DFT results

Calculations on O on N's site in Mg2InSbN4 in Pmn21 (site 2a at 0 0.68 0.63, in equilibrium with the phases into which the crystal would decompose) with r2SCAN with HSE06 band edges yield an energy of formation for net charge +1 with the electron chemical potential at the VBM of -0.38 eV.
With r2SCAN with HSE06 band edges, we obtain for Cl on O's site in Ge3O4 in P42/mbc (site 8g at 0.33 0.83 0.25, in the growth that favours it most) an energy of formation for net charge +1 with the electron chemical potential at the VBM of 0.58 eV.
Calculations on antisite O on the S sublattice in kermesite (Sb2OS2) (Wyckoff position 2i (0.49, 0.21, 0.81), at the chemical potential limit that most favours the defect) with r2SCAN+rVV10 with HSE06 band edges (remark: further charges may be stable) yield an energy of formation for net charge 0 with the electron chemical potential at the VBM of 0.47 eV.
With r2SCAN with HSE06 band edges, we obtain for a native N interstitial in TiCa4N4 in P-1 (at the chemical potential limit most favorable to the defect) an energy of formation for net charge +3 with the electron chemical potential at the VBM of 1.13 eV and an energy of formation for net charge +2 with the electron chemical potential at the VBM of 0.52 eV.
With r2SCAN with HSE06 band edges, we obtain for antisite Ca on the Bi sublattice in VBiCa2O6 in Cmc2_1 (at the chemical potential limit most favorable to the defect) an energy of formation for net charge 0 with the electron chemical potential at the VBM of 0.85 eV.
With r2SCAN with HSE06 band edges, we obtain for a substitutional Mn impurity at the Zn site in spinel In2ZnO4 in Fd-3m (at the chemical potential limit most favorable to the defect) (remark: further charges may be stable; Its formation energy is below zero at every Fermi level, so either the crystal takes up this defect in bulk, or a competing phase that would limit it isn't listed) an energy of formation for net charge 0 with the electron chemical potential at the VBM of -0.14 eV.
Calculations on a substitutional Nb impurity at the Ti site in Ti2Sr5N6 in C2/c (at the chemical potential limit most favorable to the defect) with r2SCAN with HSE06 band edges (remark: further charges may be stable) yield an energy of formation for net charge +1 with the electron chemical potential at the VBM of -0.90 eV and an energy of formation for net charge 0 with the electron chemical potential at the VBM of 1.05 eV.
With r2SCAN with HSE06 band edges, we obtain for a native Ba interstitial in ZrBaO3 in R-3c (at the chemical potential limit most favorable to the defect) an energy of formation for net charge +2 with the electron chemical potential at the VBM of -0.60 eV.
With r2SCAN with HSE06 band edges, we obtain for a substitutional Nb impurity at the Ti site in Ti3O3N2 in Cmcm (Wyckoff site 8f, x = 0, y = 0.14, z = 0.55, chemical potentials fixed by the decomposition phases) (remark: further charges may be stable) an energy of formation for net charge +1 with the electron chemical potential at the VBM of -1.86 eV.
Calculations on antisite Ca on the Bi sublattice in orthorhombic Ta2Bi2CaO9 (at the chemical potential limit most favorable to the defect) with r2SCAN with HSE06 band edges yield an energy of formation for net charge +2 with the electron chemical potential at the VBM of -0.69 eV and an energy of formation for net charge -1 with the electron chemical potential at the VBM of 2.31 eV.
Calculations on antisite I on the O sublattice in laurionite-type BaOHI (at the chemical potential limit most favorable to the defect) with r2SCAN+rVV10 with HSE06 band edges yield an energy of formation for net charge +1 with the electron chemical potential at the VBM of 0.66 eV.
Calculations on a substitutional Al impurity at the Si site in Ag10Si4O13 in P-1 (Wyckoff position 2i (0.22, 0.58, 0.75), chemical potentials set by the decomposition products) with r2SCAN with HSE06 band edges (remark: further charges may be stable) yield an energy of formation for net charge 0 with the electron chemical potential at the VBM of 1.03 eV.
With r2SCAN with HSE06 band edges, we obtain for a substitutional Si impurity at the Sb site in Li3SbO4 in P2/c (at the chemical potential limit most favorable to the defect) an energy of formation for net charge +2 with the electron chemical potential at the VBM of 1.33 eV and an energy of formation for net charge +1 with the electron chemical potential at the VBM of 0.95 eV.
With r2SCAN with HSE06 band edges, we obtain for Mo on V's site in BaV8O21 in P-1 (site 2i at 0.46 0.18 0.08, in the growth that favours it most) (remark: further charges may be stable) an energy of formation for net charge +1 with the electron chemical potential at the VBM of -2.13 eV and an energy of formation for net charge 0 with the electron chemical potential at the VBM of 0.17 eV.
With r2SCAN with HSE06 band edges, we obtain for a native Mg interstitial in ordered Mg0.8Zn0.2O in C2/m (at the chemical potential limit most favorable to the defect) (remark: further charges may be stable) an energy of formation for net charge +2 with the electron chemical potential at the VBM of -0.04 eV, an energy of formation for net charge +1 with the electron chemical potential at the VBM of 3.77 eV and an energy of formation for net charge 0 with the electron chemical potential at the VBM of 8.15 eV.
Calculations on a vacant Nb site in Nb2ZrZnO8 in P2 (Wyckoff position 1d (0.5, 0.89, 0.5), growth conditions most favorable for the defect) with r2SCAN with HSE06 band edges (remark: further charges may be stable) yield an energy of formation for net charge +3 with the electron chemical potential at the VBM of 3.57 eV, an energy of formation for net charge +2 with the electron chemical potential at the VBM of 4.46 eV, an energy of formation for net charge +1 with the electron chemical potential at the VBM of 5.50 eV, an energy of formation for net charge 0 with the electron chemical potential at the VBM of 6.65 eV, an energy of formation for net charge -1 with the electron chemical potential at the VBM of 8.41 eV and an energy of formation for net charge -2 with the electron chemical potential at the VBM of 11.11 eV.